| Compound | Symmetry | Functional | Result |
|---|---|---|---|
| UTa₄C₅ | P6₃/mmc, no. 194 | r2SCAN | atomic volume 11.8 Å^3/atom |
| Sr₂CoGaO₅ | Ima2, no. 46 | r2SCAN | atomic volume 13.1 Å^3/atom |
| MgSiAs₂ | Pna2₁, no. 33 | r2SCAN | formation enthalpy -0.42 eV per atom |
| CaMn2Ge2 | I4/mmm | PBE | density 5.40 g/cm3; decomposition energy (negative if stable) -5 meV per atom; cohesive energy (E_coh) 3.77 eV per atom; total density of states (TDOS) at E_F 0.55 per eV per atom |